Calculated properties

a-In-Zn-O (cation ratio In:Zn = 1:2), O atom (neighbours Zn at 1.98 Å (which has 4 O), Zn at 2.10 Å (4 O), In at 2.11 Å (5 O), In at 2.15 Å (5 O)), no defects, quench #6, broadening = 1 eV, energy calibrated to expt. ZnO peak | LAK with a full core hole on r2SCAN geometries (remark: such values missed their lab check; a learned potential made the glass) | leading-edge position of the O K-edge XAS at σ_abs = 0.25 Mb 531.75 eV | intensity-weighted mean energy of the O K-edge absorption (528–548 eV) 538.23 eV | O K-edge NEXAFS peak position (1st of 2) 534.7 eV | energy position of oxygen K-edge XANES peak 2 of 2 537.7 eV
amorphous Ga-Zn oxide (Ga:Zn = 1:5), Ga atom (bonded to 4 O; 2.90 Å from the defect) at an O vacancy (charge +2; the missing O was bonded to 1 Ga and 3 Zn; nearest metals Zn at 2.2 Å, Zn at 2.4 Å, Zn at 2.8 Å, Ga at 2.9 Å and Ga at 3.1 Å) | HSE06 on r2SCAN geometries (remark: such values missed their lab check; a learned potential made the glass; includes a lasting rearrangement of the glass) | nuclear quadrupole coupling constant C_Q of ⁷¹Ga -16.1 MHz